We ran PET-OMat-S (machine-learned potential) on VWN2 (space group #25) and found that its lowest zone-center optical phonon frequency (negative if imaginary) is 203.0 cm^-1.